At the harmonic transition-state theory on r2SCAN+rVV10//rev-vdW-DF2 level, the surface reaction SiH4* → SiH3* + H* over Ir(111) in the presence of 1.9 adsorbed acac groups per nm² (1.61 nm² cell, acac: acetylacetonate) (remark: the same calculation in rev-vdW-DF2 missed its lab check on clean surfaces' barriers; a bond is so stretched that an adsorbate may be little more than its pieces; the path may rise further; only an estimate, as no saddle converged) shows a common logarithm of the rate constant of the back reaction in s⁻¹ per site, at 300 °C and unit coverages of -11.8.
At the rev-vdW-DF2 in Quantum ESPRESSO on VASP's geometries level, a bilayer of GaSe-type GaInS2 (S-Ga-In-S from the bottom) on SnS2 in AbC AbbA stacking (sites labeled bottom to top, uppercase for anions and lowercase for cations, strained to the same lattice parameter) (remark: not checked against measurements; a Janus layer's step is sensitive to this code's pseudopotentials) shows a dipole potential step (upper vacuum relative to lower vacuum) of -261.2 mV.